Calculated properties

Within LAK on r²SCAN geometries, an O atom (bonded to 3 Ga; 2.71 Å from the defect) at an O vacancy with one H 3.0 Å away (charge -1; as H on metal; the missing O was bonded to 3 Ga; the metals nearest to the vacant site are Ga at 1.0 Å, Ga at 1.8 Å, Ga at 2.5 Å, Ga at 3.0 Å and Ga at 3.2 Å) in amorphous Ga2O3 (remark: such values missed their lab check; a learned potential made the glass; metals trap two of the electrons; includes a lasting rearrangement of the glass) is found to have a ¹⁷O quadrupole coupling C_Q (eQV_zz/h) of 5.49 MHz.